First-principles data

Q: What does HISS give for an O vacancy close to the o-HfO₂(100)/a-SiO₂ heterointerface (in orthorhombic HfO₂, 0.3 Å from interface 1) (remark: one site in one model; shallow levels aren't counted)?
A: The stable charge state with the Fermi level at the VBM of orthorhombic HfO₂ is 2 e and the most stable charge state for E_F at the conduction band minimum of orthorhombic HfO₂ is -2 e.